Computed values

SevenNet-l3i5 (machine-learned potential) run on Ti3GeO8 (Immm, No. 71) finished: formation energy per atom = -2.65 eV/atom
LDA run on ZrGe3O8 (C222, No. 21) (remark: doubtful: it includes the strain energy of another functional's geometry) finished: formation energy per atom = -2.32 eV/atom
r²SCAN run on Fe4Ni3 (C2/m, No. 12) finished: formation energy per atom = 0.06 eV/atom
PBE+D3(BJ) run on NbPCl (P3m1, No. 156) finished: formation energy per atom = -0.63 eV/atom
PBEsol run on NbLiTeO6 (R3, No. 146) (remark: doubtful: it includes the strain energy of another functional's geometry) finished: formation energy per atom = -1.92 eV/atom
PBE run on LiSbO2 (P4mm, No. 99) (remark: doubtful: it includes the strain energy of another functional's geometry) finished: formation energy per atom = -1.49 eV/atom
PBE run on MnScB3C (Pbam, No. 55) finished: formation energy per atom = -0.49 eV/atom
PET-OMAD-S (machine-learned potential) run on TiSnS4 (I-4) finished: formation energy per atom = -0.67 eV/atom
PBE run on ScMnB2 (P63/mmc) finished: formation energy per atom = -0.43 eV/atom
vdW-DF run on SrBaGe2S6 (P-6m2, No. 187) (remark: doubtful: it includes the strain energy of another functional's geometry) finished: formation energy per atom = -1.03 eV/atom
PBEsol run on Zr2CaBaO6 (Pm, No. 6) finished: formation energy per atom = -3.34 eV/atom
PBE+U run on Eu2Zn5Pb (Cmcm) finished: formation energy per atom = -0.28 eV/atom
SevenNet-l3i5 (machine-learned potential) run on Mg2GeSiO6 (Cc, No. 9) finished: formation energy per atom = -2.46 eV/atom
PET-OMAD-S (machine-learned potential) run on Sn3Sb2Te6 (C2/m, No. 12) finished: formation energy per atom = -0.16 eV/atom
PBE run on PdTa (P4/nmm, No. 129) finished: formation energy per atom = -0.36 eV/atom
PET-OMat-S (machine-learned potential) run on VTi2TaSi4 (Pmmm, No. 47) finished: formation energy per atom = -0.40 eV/atom